Within PW6B95-D3(BJ)//ωB97X-D3(BJ), the gas-phase ligand-exchange reaction RuOF4 + SiH2I2 → RuOF3I + SiH2FI (remark: not checked against measurements) is found to have an activation enthalpy at 298 K relative to the separated reactants on the singlet surface of 13.6 kJ/mol.